Calculated properties

Compound & Space group & Case & Theory & Remark & Result \\
\hline
VMo$_{8}$ intermetallic & I4/mmm, tetragonal & - & PBEsol & - & lowest optical phonon at the zone centre (negative if imaginary) 148.9 cm⁻¹ \\
La$_{2}$AsSe & I4$_{1}$/amd, tetragonal & (0 0 1) surface, film thickness 12.1 Å & PBEsol & doubtful & work function 2.83 eV \\
SrAsP$_{2}$ & Cm, monoclinic & - & PBEsol & - & formation energy -0.64 eV per atom \\
potassium bismuth selenide (KBiSe$_{2}$) & R3m, rhombohedral & neutral Se vacancy (site 1 of 2), 28-atom cell, chemical potentials of the pure elements & PBEsol+D3 & doubtful: it includes the strain energy of another functional's geometry & formation energy 2.42 eV \\
CsCl-type TiRu & - & Mo dopant on a Ti site, substitution level 1/16 & HSE06 & doubtful & substitution energy 2.73 eV \\
Pt$_{2}$Zn$_{3}$Sn$_{2}$ intermetallic & P6$_{3}$/mmc, hexagonal & In dopant on a Zn site (9-fold site), substitution level 1/18 & r2SCAN+SOC & doubtful: it includes the strain energy of another functional's geometry & substitution energy 0.46 eV \\
SnGe6Si & Amm2 & neutral Ge vacancy (site 3 of 4), 32-atom cell, from the pure elements & PBEsol & doubtful & formation energy 2.51 eV \\
Mg$_{5}$Pd$_{4}$Ni intermetallic & P4/mmm, tetragonal & - & r2SCAN & - & calculated band gap 0.00 eV \\
In2Sb2SeS & Pm & - & r2SCAN+rVV10 & doubtful: it includes the strain energy of another functional's geometry & energy of mixing from InSbSe and InSbS in the Pm structure -2.266 meV/atom \\
titanium ruthenium phosphide (TiRu$_{3}$P$_{2}$) & Pmc2$_{1}$, orthorhombic & (0 1 0) surface, film thickness 13.6 Å & HSE06 & doubtful: it includes the strain energy of another functional's geometry & surface energy 2.48 J/m² \\
AgCu$_{2}$PSe$_{4}$ & I-42m, tetragonal & (1 0 0) surface, film thickness 11.4 Å & r2SCAN & - & mean distance to the nearest neighbour 2.302 Å; distance between the film's outermost nuclei 11.50 Å; shortest distance between two atoms 2.167 Å \\
thallium zirconium fluoride (Tl$_{2}$ZrF$_{6}$) & P-3m1, trigonal & (10-10) surface, film thickness 15.8 Å & r2SCAN & - & surface energy 0.16 J/m² \\